Simulation summary

Task: estimate the RPBE on rescaled r2SCAN geometries result for the Rh-F complex formed by replacing two Cu atoms with one Rh and one F in Cu (space group Fm-3m) (108-site supercell) (remark: the same calculation in r2SCAN missed its lab check on indium's pairs in Cu and Ag).
Answer: E_bind for the most energetically favourable geometry found (positive if bound) 0.007 eV

Q: What does r2SCAN+rVV10 give for one S atom on free-standing graphene with a single C vacancy whose 3 rim atoms are replaced by N (remark: barely checked against measurements)?
A: The adsorption energy at the most favorable site (isolated-atom reference, positive if exothermic) is 2.14 eV and the ΔE_trap at the deepest site (relative to a pristine-sheet adatom, negative if trapped) is -1.57 eV.

Q: What does PBEsol on rescaled r2SCAN geometries give for the H-O pair (interstitial H and interstitial O) in Nb (space group Im-3m) (108-site supercell, 2.16 Å apart, sharing 3 host neighbours, H beside 4 Nb, O beside 6 Nb) (remark: not checked against measurements)?
A: The Eb (positive if bound) is -0.405 eV.

Task: estimate the PBEsol on rescaled r2SCAN geometries result for the Ti-F complex (substitutional Ti and off-center substitutional F on two Al sites) in Al (space group Fm-3m) (108-site supercell, 4.19 Å apart, on lattice sites 2.82 Å apart, sharing no host neighbours, F beside 3 Al) (remark: the same calculation in r2SCAN missed its lab check on indium's pairs in Cu and Ag; may include binding to the vacancy beside F; the interaction reaches far, so further shells and periodic images may matter).
Answer: Eb (positive if bound) -0.196 eV

Q: What does rev-vdW-DF2 on r2SCAN+rVV10 geometries give for one Sr atom on free-standing 1L 1H-MoS2 with a 21.8°-misoriented 5-7 tilt boundary with S-S bonds (remark: the same calculation in r2SCAN+rVV10 missed its lab check)?
A: The adsorption energy at the most stable site, relative to the isolated atom (positive = bound) is 3.77 eV, the ETS − E_free atom for penetration through the sheet is 0.74 eV, the ΔE_min (ref. adatom on pristine sheet) is -2.46 eV and the transition-state energy for passing through the sheet, relative to an adatom on the pristine sheet is 2.04 eV.

Task: estimate the r2SCAN result for the interstitial-interstitial C–N complex in Co (space group Fm-3m) (108-site supercell, 4.32 Å apart, sharing no host neighbours, C beside 6 Co, N beside 6 Co) (remark: not checked against measurements; r2SCAN overstates cobalt's moment).
Answer: Eb (positive if bound) 0.049 eV

Task: estimate the RPBE on rescaled r2SCAN geometries result for the defect pair formed by two off-centre F-on-Mo substitutionals in Mo (space group Im-3m) (108-site supercell, 2.52 Å apart, on lattice sites 4.46 Å apart, sharing 3 host neighbours, each F beside 5 Mo) (remark: the same calculation in r2SCAN missed its lab check on indium's pairs in Cu and Ag; may include binding to the vacancy beside F; the interaction reaches far, so further shells and periodic images may matter).
Answer: Eb (positive if bound) 0.433 eV

Task: estimate the RPBE-D3(0) on r2SCAN+rVV10 geometries result for one N atom on free-standing graphene with a divacancy rebuilt as three pentagons and three heptagons (remark: barely checked against measurements).
Answer: adsorption energy at the most favorable site (isolated-atom reference, positive if exothermic) 3.43 eV, relative energy at the most stable site, ½ N2 reference 1.60 eV and ΔE_trap at the deepest site (relative to a pristine-sheet adatom, negative if trapped) -2.77 eV

Task: estimate the RPBE-D3(0) on r2SCAN+rVV10 geometries result for one O atom on free-standing graphene with a six-atom hole (one ring) whose 6 rim atoms each carry one F (remark: barely checked against measurements).
Answer: adsorption energy at the most favorable site (isolated-atom reference, positive if exothermic) 2.63 eV, relative energy at the most stable site, ½ O2 reference 0.26 eV and ΔE_trap at the deepest site (relative to a pristine-sheet adatom, negative if trapped) -0.81 eV

Task: estimate the HSE06-D3(BJ) on r2SCAN+rVV10 geometries result for the system of one B atom and a single unsupported 1H-WS2 sheet without defects (remark: barely checked against measurements; a lower state that displaces an atom of the sheet isn't counted).
Answer: adsorption energy at the most favorable site (isolated-atom reference, positive if exothermic) 2.16 eV

Task: estimate the RPBE on r2SCAN+rVV10 geometries result for Pt on free-standing pristine 1L 1H-MoS2 under +6% biaxial strain (tensile) (remark: the same calculation in r2SCAN+rVV10 missed its lab check).
Answer: adsorption energy at the most stable site, relative to the isolated atom (positive = bound) 2.56 eV and ETS − E_free atom for penetration through the sheet -0.98 eV

Q: What does RPBE on rescaled r2SCAN geometries give for the W-O pair (W on Al's site and interstitial O) in CuAl2 (space group I4/mcm) (θ phase structure, 96-site supercell) (remark: not checked against measurements; the interaction reaches far, so further shells and periodic images may matter)?
A: The E_bind for the most energetically favourable geometry found (positive if bound) is 0.186 eV.